NiSeO2 (P1)
functional: r2SCAN+U
occupation n_3d per Ni atom: 8.3
nickel 3d band centre (filled states only, valence band top at zero): -3.65 eV
occupation n_4p per Se atom: 3.1
selenium 4p band centre (filled states only, valence band top at zero): -3.58 eV
occupation n_2p per O atom: 4.8
oxygen 2p band centre (filled states only, valence band top at zero): -3.92 eV

BiSnHf6 (Pm-3)
functional: r²SCAN
occupation n_5d per Hf atom: 3.1
occupied Hf 5d band centre relative to EF: -1.71 eV
occupation n_5s per Sn atom: 1.2
occupied Sn 5s band centre relative to EF: -8.41 eV
occupation n_5p per Sn atom: 3.0
occupied Sn 5p band centre relative to EF: -3.26 eV

AlMo4Se8 (F-43m)
functional: r²SCAN
occupation n_3p per Al atom: 1.7
occupation n_4d per Mo atom: 5.2
molybdenum 4d band centre (filled states only, valence band top at zero): -2.49 eV
occupation n_4p per Se atom: 4.4
selenium 4p band centre (filled states only, valence band top at zero): -3.40 eV

Ga2Y4Ge5 (P2/m)
functional: r²SCAN
occupation n_4s per Ge atom: 1.4
occupied Ge 4s band centre relative to EF: -8.66 eV
occupation n_4p per Ge atom: 2.8
occupied Ge 4p band centre relative to EF: -3.08 eV

Pr2ReO5 (I4/m)
functional: r²SCAN
occupation n_5d per Pr atom: 1.2
praseodymium 5d band centre (filled states only, valence band top at zero): -3.74 eV
occupation n_5d per Re atom: 4.6
rhenium 5d band centre (filled states only, valence band top at zero): -4.35 eV
occupation n_2p per O atom: 4.9
oxygen 2p band centre (filled states only, valence band top at zero): -3.32 eV

C12H19BiN2O4S (Pc)
functional: r2SCAN+rVV10
occupation n_6p per Bi atom: 1.8
bismuth 6p band centre (filled states only, valence band top at zero): -2.24 eV
occupation n_2p per C atom: 2.9
carbon 2p band centre (filled states only, valence band top at zero): -4.40 eV
occupation n_2p per O atom: 4.9
oxygen 2p band centre (filled states only, valence band top at zero): -2.80 eV

Y8SiP3Te4 (R-3m)
functional: r2SCAN+rVV10
occupation n_4d per Y atom: 2.1
occupation n_3p per Si atom: 3.3
occupied Si 3p band centre relative to EF: -1.94 eV
occupation n_3p per P atom: 4.0
occupied P 3p band centre relative to EF: -3.29 eV
occupation n_5s per Te atom: 1.6

Ti2At3Cl3 (P-62m)
functional: r2SCAN+rVV10
occupation n_3d per Ti atom: 2.6
titanium 3d band centre (filled states only, valence band top at zero): -2.78 eV
occupation n_6p per At atom: 5.2
astatine 6p band centre (filled states only, valence band top at zero): -2.53 eV
occupation n_3p per Cl atom: 5.4
chlorine 3p band centre (filled states only, valence band top at zero): -4.54 eV

NaPrP2S6 (P21/c)
functional: r²SCAN
occupation n_5d per Pr atom: 1.7
occupation n_3p per P atom: 2.9
occupation n_3p per S atom: 4.6
sulfur 3p band centre (filled states only, valence band top at zero): -2.05 eV

C10H6CuN6O8 (P-1)
functional: r2SCAN+rVV10
occupation n_3d per Cu atom: 9.2
copper 3d band centre (filled states only, valence band top at zero): -2.15 eV
occupation n_2p per C atom: 2.4
carbon 2p band centre (filled states only, valence band top at zero): -5.83 eV
occupation n_2p per O atom: 4.5
oxygen 2p band centre (filled states only, valence band top at zero): -4.10 eV

SnTiNa2F8 (Cmmm)
functional: r²SCAN
occupation n_2p per F atom: 5.6
fluorine 2p band centre (filled states only, valence band top at zero): -4.54 eV

Sr3CoTaO7 (Aea2)
functional: r2SCAN+U
occupation n_3d per Co atom: 6.8
cobalt 3d band centre (filled states only, valence band top at zero): -4.80 eV
occupation n_5d per Ta atom: 2.4
tantalum 5d band centre (filled states only, valence band top at zero): -5.20 eV
occupation n_2p per O atom: 5.1
oxygen 2p band centre (filled states only, valence band top at zero): -3.06 eV